According to DD-PBE0 on HSE06 geometries, vanadium (V, which isn't a vacancy) on Zr's site in monoclinic ZrO2 [P21/c] (charge +2, spin 1/2, about C1 symmetry, nucleus: O with 1 V at 1.85 Å and 3 Zr at 2.32 to 2.89 Å, 2.42 Å from the atom with the most spin) (remark: a lower, rearranged state exists) has a ¹⁷O isotropic hyperfine coupling constant of -22.5 MHz, a ¹⁷O dipolar hyperfine coupling T (A∥ = a_iso + 2T) of -19.8 MHz, a CQ(¹⁷O) of 2.26 MHz and a spin density integrated over the atom's Voronoi cell of 0.122 electrons. At the PBEsol on HSE06 geometries level, a pair made of barium substituting for hafnium and sulfur substituting for oxygen in monoclinic HfO2 (charge -1, spin 1/2, on the O site with 3 Hf at a mean 2.08 Å, about C1 symmetry, nucleus: O with 4 Hf at 2.14 to 2.29 Å, 2.89 Å from the atom with the most spin) (remark: this charge is never the stable one) shows a ¹⁷O isotropic hyperfine coupling constant of -5.13 MHz, a ¹⁷O dipolar hyperfine coupling T (A∥ = a_iso + 2T) of -2.27 MHz, a CQ(¹⁷O) of -1.02 MHz and a spin density integrated over the atom's Voronoi cell of 0.014 electrons. According to r2SCAN on HSE06 geometries, Cr on Al's site in α-Al2O3 [R-3c] (charge +2, spin 1/2, about C1 symmetry, nucleus: O with 1 Cr at 1.82 Å and 3 Al at 1.92 to 2.07 Å, 1.82 Å from the atom with the most spin) (remark: in a test radical the isotropic part was over 25% off the all-electron value) has a ¹⁷O isotropic hyperfine coupling constant of -3.21 MHz and a ¹⁷O dipolar hyperfine coupling T (A∥ = a_iso + 2T) of -11.2 MHz. According to HSE06, a pair made of tungsten substituting for hafnium and a hydrogen interstitial in ordered Hf0.5Zr0.5O2 [Pc, no. 7] (polar orthorhombic phase, Hf and Zr in alternate (001) planes, charge +1, spin 1, about C1 symmetry, nucleus: O with 1 W at 2.07 Å, 2 Zr at 2.14 to 2.26 Å and 1 Hf at 2.24 Å, 2.07 Å from the atom with the most spin) has a ¹⁷O isotropic hyperfine coupling constant of 0.23 MHz, a ¹⁷O dipolar hyperfine coupling T (A∥ = a_iso + 2T) of 2.83 MHz, a CQ(¹⁷O) of -2.49 MHz, an electric field gradient asymmetry parameter of 0.45, a spin density integrated over the atom's Voronoi cell of 0.065 electrons and a net p-electron spin within the atom's projector augmented-wave sphere of 0.019 electrons. At the PBEsol on HSE06 geometries level, a pair made of aluminum substituting for magnesium and boron substituting for magnesium in rock salt MgO (charge +1, spin 1/2, about Cs symmetry, nucleus: O with 1 B at 1.53 Å and 5 Mg at 2.09 to 2.38 Å, 1.53 Å from the atom with the most spin) shows a ¹⁷O isotropic hyperfine coupling constant of -71.7 MHz, a ¹⁷O dipolar hyperfine coupling T (A∥ = a_iso + 2T) of -4.65 MHz, a CQ(¹⁷O) of -4.25 MHz and a spin density integrated over the atom's Voronoi cell of 0.039 electrons.